bare Ru(0001), reaction [C4H10O3P]H* + HfCl4 → [C4H10O3P]HfCl3* + HCl at a full inhibitor layer of butylphosphonic acid (bound by BuPO3H2 → PC4H10O3* + ½ H2; 5.7 per nm²), less one molecule per cell,, 1.57 nm² cell, gas at 10 Pa; transition-state theory on rev-vdW-DF2//r²SCAN+rVV10 (remark: not checked against measurements; from a constrained structure, not a true saddle; the reference layer relaxed to a lower form; the top may be a constrained point on the way into the layer; with estimated vibrations); log10 k_fwd (k_fwd in s⁻¹, adsorbed reactant) at 250 °C -5.8